Within DFT-PBE, a neutral N vacancy (site 2 of 4) in Ge3N4 in P31c (28-atom cell, N-rich) is found to have a defect formation energy of 2.51 eV.
Within AM05, a neutral Ga-on-As antisite in CuPt-ordered Ga2PAs in R3m (28-atom cell, from the pure elements) (remark: doubtful: it includes the strain energy of another functional's geometry) is found to have a defect formation energy of 2.26 eV.
A neutral Li vacancy (V_{Li}) in Li2Y in #227 (24-atom simulation cell, Y-rich chemical potentials) was studied in MACE-MPA-0 (machine-learned potential), where its defect formation energy equals 0.90 eV.
A neutral C-on-N antisite in Nb3CN2 in P-6m2 (24-atom cell, from the pure elements) was studied in DFT-PBEsol, where its defect formation energy equals 2.32 eV.
Within DFT (LDA), a neutral N interstitial (N_{i}) in GaInN2 in #156 (36-atom supercell, elemental reference states) (remark: doubtful: it includes the strain energy of another functional's geometry) is found to have a defect formation energy of 2.37 eV.
A neutral S vacancy (V_{S}) (site 1 of 4) in Ta3NbS8 in #12 (24-atom supercell, elemental reference states) was studied in optB88-vdW (remark: doubtful: it includes the strain energy of another functional's geometry), where its defect formation energy equals 3.32 eV.
Within PET-OMat-S (machine-learned potential), a neutral Se vacancy (V_{Se}) in stannite-type copper cadmium tin selenide (32-atom supercell, elemental reference states) is found to have a defect formation energy of 1.44 eV.
Within r2SCAN+rVV10, a neutral Mo vacancy (V_{Mo}) in 2H-molybdenum ditelluride in #194 (24-atom supercell at +1% equibiaxial strain parallel to (0001), Mo-rich growth conditions) (remark: doubtful: it includes the strain energy of another functional's geometry) is found to have a defect formation energy of 3.32 eV.
Within WC, a neutral Ge vacancy in Ge in P-3m1 (36-atom cell, from the pure elements) (remark: doubtful: it includes the strain energy of another functional's geometry) is found to have a defect formation energy of 1.93 eV. In the lab, Ge (Fd-3m) shows a vacancy formation energy of 2 eV (quenching).
A neutral Cu-on-In antisite defect (Cu_{In}) in In2Cu in #225 (24-atom simulation cell, Cu-rich chemical potentials) was studied in PW91 (remark: doubtful), where its defect formation energy equals 0.91 eV.
Within DFT-r2SCAN, a neutral Si interstitial (Si_{i}) in BaSi6N8O in #44 (32-atom supercell, elemental reference states) is found to have a defect formation energy of 5.11 eV.
A neutral Al interstitial (Al_{i}) in dhcp aluminum (48-atom supercell, elemental reference states) was studied in EAM (force field), where its defect formation energy equals 2.43 eV.
Within MACE-MPA-0 (machine-learned potential), a neutral Si vacancy (V_{Si}) in C54 titanium disilicide (36-atom simulation cell, Si-rich chemical potentials) is found to have a defect formation energy of 2.06 eV.
A neutral Se vacancy (V_{Se}) in Ga2TeSe in #186 (32-atom supercell, elemental reference states) was studied in r2SCAN+D3(BJ), where its defect formation energy equals 3.51 eV.
A neutral vanadium vacancy (Vac_{V}) in divanadium hydride in #141 (24-atom simulation cell, H-rich chemical potentials) was studied in AM05 (remark: doubtful: it includes the strain energy of another functional's geometry), where its defect formation energy equals 2.63 eV.
A neutral H interstitial defect (H_{i}) in TaNbCN in #25 (32-atom supercell, elemental reference states) was studied in PET-OMat-S (machine-learned potential), where its defect formation energy equals 0.33 eV.
A neutral Cd vacancy (V_{Cd}) in ZnCd3O4 in #215 (32-atom supercell, elemental reference states) was studied in MACE-MPA-0 (machine-learned potential), where its defect formation energy equals 4.07 eV.
A neutral Si vacancy (V_{Si}) (site 2 of 2) in GeSi3O8 in #5 (24-atom supercell, elemental reference states) was studied in MACE-MPA-0 (machine-learned potential), where its defect formation energy equals 16.01 eV.
Within PET-OMat-S (machine-learned potential), a neutral Sb-on-Se antisite defect (Sb_{Se}) (site 2 of 4) in Bi3Sb3Se4S2 in #156 (36-atom supercell, elemental reference states) (remark: doubtful: it includes the strain energy of another functional's geometry) is found to have a defect formation energy of 1.12 eV.
A neutral Si vacancy (V_{Si}) (10-fold site) in CoNiSi4 in #166 (24-atom supercell, elemental reference states) was studied in PET-OMat-S (machine-learned potential), where its defect formation energy equals 1.96 eV.
Within DFT-r2SCAN, a neutral Cu vacancy (V_{Cu}) (8-fold site) in Cu3Se2 in #8 (30-atom simulation cell, Cu-rich chemical potentials) is found to have a defect formation energy of 0.15 eV.
A neutral Si vacancy (V_{Si}) (site 2 of 8) in Si8Ge7Sn in #8 (48-atom supercell, elemental reference states) was studied in PET-OMat-S (machine-learned potential), where its defect formation energy equals 0.57 eV.
A neutral La vacancy (V_{La}) (18-fold site) in Mg17La2 in #194 (38-atom simulation cell, La-rich chemical potentials) was studied in LAK (remark: doubtful: it includes the strain energy of another functional's geometry), where its defect formation energy equals 2.99 eV.
Within DFT-r2SCAN, a neutral Se-on-S antisite defect (Se_{S}) (site 2 of 4) in Be2Zn3S4Se in #160 (40-atom supercell, elemental reference states) is found to have a defect formation energy of 0.60 eV.
A neutral O vacancy (6-fold site) in SrCuO2 in Cmcm (32-atom cell, from the pure elements) was studied in DFT-PBE (remark: doubtful: it includes the strain energy of another functional's geometry), where its defect formation energy equals 4.06 eV.
A neutral C vacancy (V_{C}) (next to 2 Hf and 4 Zr) in HfZrC2 in #59 (32-atom supercell, elemental reference states) was studied in PET-MAD-S 1.6 (machine-learned potential), where its defect formation energy equals 1.14 eV.
Within DFT-PBEsol, a neutral Ge-on-Si antisite defect (Ge_{Si}) (site 2 of 5) in Ge9Si5 in #8 (42-atom simulation cell, Ge-rich chemical potentials) is found to have a defect formation energy of 0.03 eV.
A neutral Sb-on-Na antisite defect (Sb_{Na}) in NaSbSeTe in #160 (28-atom supercell, elemental reference states) was studied in SevenNet-l3i5 (machine-learned potential), where its defect formation energy equals 1.77 eV.
A neutral W vacancy (V_{W}) (next to 4 Ge and 6 Si) in NbWGeSi3 in #6 (24-atom supercell, elemental reference states) was studied in DFT-PBE (remark: doubtful: it includes the strain energy of another functional's geometry), where its defect formation energy equals 3.35 eV.
Within DFT-PBEsol, a neutral Al vacancy (V_{Al}) (next to 1 As, 1 P and 2 Sb) in Al5PAs3Sb in #1 (30-atom supercell, elemental reference states) is found to have a defect formation energy of 2.71 eV.
A neutral P vacancy (V_{P}) (site 4 of 5) in Ga4AlP5 in #8 (30-atom supercell, elemental reference states) was studied in PET-OMat-S (machine-learned potential), where its defect formation energy equals 3.18 eV.
Within DFT-r2SCAN, a neutral Sn vacancy (V_{Sn}) in SnSi4C5 in #160 (40-atom supercell, elemental reference states) (remark: doubtful: it includes the strain energy of another functional's geometry) is found to have a defect formation energy of 4.13 eV.